Computed values

monoclinic InSnRbBr4Cl2 (No. 5)
functional: r²SCAN
remark: doubtful: the cell and its end members may not have kept one structure
RbSnInCl6–RbSnInBr6 mixing energy (P312 endmembers as reference): -0.534 meV/atom